Computed values

| Compound | Space group | System | Functional | Atomic volume [Å^3/atom] |
|---|---|---|---|---|
| ordered Ga$_{0.5}$Al$_{0.5}$ | P$\bar{3}$m1 | under biaxial strain of +2.4% in the (0001) plane | PBE | 18 |
| cobalt titanium silicide Co$_3$Ti$_2$Si$_4$ | P$\bar{3}$m1 | - | MACE-MPA-0 (machine-learned potential) | 14 |